{"formula": "As1 Cs1 Mg1", "sg": "P4/nmm, tetragonal", "xc": "PBEsol", "hole effective mass (harmonic mean over directions) [m₀]": 0.665, "Hill shear modulus [GPa]": 16.57, "Young's modulus (Voigt–Reuss–Hill average) [GPa]": 39.57, "elastic tensor component C11 [GPa]": 59.18, "elastic tensor component C12 [GPa]": 7.55}
{"formula": "Pb2In2O5", "sg": "P4/mmm", "xc": "PBEsol", "remark": "doubtful: two programs disagree under PBEsol", "hole effective mass (harmonic mean over directions) [m₀]": 0.821}
{"formula": "Ca1 Cd1 K2 Sb2", "sg": "P-4m2, tetragonal", "xc": "PBEsol", "remark": "doubtful", "hole effective mass (harmonic mean over directions) [m₀]": 0.308}
{"formula": "Ca2 La1 Se6 Ta1", "sg": "R-3, rhombohedral", "xc": "PBEsol", "hole effective mass (harmonic mean over directions) [m₀]": 0.292, "Hill shear modulus [GPa]": 23.20, "Young's modulus (Voigt–Reuss–Hill average) [GPa]": 60.90, "elastic tensor component C11 [GPa]": 82.51, "elastic tensor component C12 [GPa]": 37.29}
{"formula": "In4AlP4Sb", "sg": "Imm2", "xc": "PBEsol", "remark": "doubtful: the gap is so narrow that the bands may be inverted", "hole effective mass (harmonic mean over directions) [m₀]": 0.106}
{"formula": "CuBSSe", "sg": "I212121", "xc": "PBEsol", "hole effective mass (harmonic mean over directions) [m₀]": 0.606, "Hill shear modulus [GPa]": 57.99, "Young's modulus (Voigt–Reuss–Hill average) [GPa]": 148.7, "Hill-averaged Poisson ratio": 0.282, "longitudinal wave speed cL in a polycrystal [km/s]": 6.112, "S-wave velocity of the polycrystalline material [km/s]": 3.369}
{"formula": "Ag2 Hf1 I6", "sg": "R-3, rhombohedral", "xc": "rVV10", "hole effective mass (harmonic mean over directions) [m₀]": 0.752, "Hill shear modulus [GPa]": 8.25, "Young's modulus (Voigt–Reuss–Hill average) [GPa]": 21.83, "elastic tensor component C11 [GPa]": 37.12, "elastic tensor component C12 [GPa]": 20.39}
{"formula": "Cd1 Cl6 K1 Sb1", "sg": "P312, trigonal", "xc": "PBEsol", "remark": "doubtful", "hole effective mass (harmonic mean over directions) [m₀]": 5.720}
{"formula": "Al4P3As", "sg": "Amm2", "xc": "r²SCAN", "hole effective mass (harmonic mean over directions) [m₀]": 0.357}
{"formula": "Mg3Te2S", "sg": "Cm", "xc": "HSE06+D3(BJ)", "hole effective mass (harmonic mean over directions) [m₀]": 0.465, "Hill shear modulus [GPa]": 10.62, "Young's modulus (Voigt–Reuss–Hill average) [GPa]": 28.30, "frequency of the highest optical mode at Γ in the computed cell [1/cm]": 354.2, "Hill-averaged Poisson ratio": 0.333}
{"formula": "BSiSbN4", "sg": "R3", "xc": "r²SCAN", "hole effective mass (harmonic mean over directions) [m₀]": 1.547}
{"formula": "AsSeBr", "sg": "R3m", "xc": "LDA", "hole effective mass (harmonic mean over directions) [m₀]": 0.580}
{"formula": "K4Cu4SeS3", "sg": "Imm2", "xc": "r²SCAN", "hole effective mass (harmonic mean over directions) [m₀]": 0.310, "frequency of the highest optical mode at Γ in the computed cell [1/cm]": 313.2, "E_mix (ref. KCuSe and KCuS, both P63/mmc) [meV/atom]": 4.213}
{"formula": "Sn3SeS5", "sg": "P3m1", "xc": "r²SCAN", "hole effective mass (harmonic mean over directions) [m₀]": 0.569}
{"formula": "H1 K1 Se1", "sg": "I4mm, tetragonal", "xc": "TM", "hole effective mass (harmonic mean over directions) [m₀]": 0.957}
{"formula": "Ca2AlNO2", "sg": "Cmc21", "xc": "r²SCAN", "remark": "doubtful", "hole effective mass (harmonic mean over directions) [m₀]": 4.407}
{"formula": "Ag2ThBr6", "sg": "P-31m", "xc": "r2SCAN+D3(BJ)", "remark": "doubtful", "hole effective mass (harmonic mean over directions) [m₀]": 1.313}
{"formula": "Ag1 F2 Na1", "sg": "P21/m, monoclinic", "xc": "SOGGA", "remark": "doubtful", "hole effective mass (harmonic mean over directions) [m₀]": 2.770}
{"formula": "La1 O8 V2 Y1", "sg": "I-4m2, tetragonal", "xc": "PBEsol", "remark": "doubtful", "hole effective mass (harmonic mean over directions) [m₀]": 1.521}
{"formula": "Ba2 N6 Ta1 V1", "sg": "Amm2, orthorhombic", "xc": "HSE06", "hole effective mass (harmonic mean over directions) [m₀]": 0.596, "frequency of the highest optical mode at Γ in the computed cell [1/cm]": 1232}
{"formula": "Li1 Rh1 Se2", "sg": "R-3m, rhombohedral", "xc": "LDA", "hole effective mass (harmonic mean over directions) [m₀]": 1.712, "optical transition energy (median) [eV]": 2.029}
{"formula": "Sr3PBr3", "sg": "Pm-3m", "xc": "PBEsol", "hole effective mass (harmonic mean over directions) [m₀]": 0.370, "Hill shear modulus [GPa]": 21.17, "Young's modulus (Voigt–Reuss–Hill average) [GPa]": 52.71, "elastic tensor component C11 [GPa]": 84.93, "elastic tensor component C12 [GPa]": 9.15}
{"formula": "KLiZnTe2", "sg": "P3m1", "xc": "mBJ+SOC", "hole effective mass (harmonic mean over directions) [m₀]": 0.572}
{"formula": "Cd2 Ge1 O10 Si3", "sg": "P-1, triclinic", "xc": "PBEsol", "remark": "doubtful", "hole effective mass (harmonic mean over directions) [m₀]": 4.068}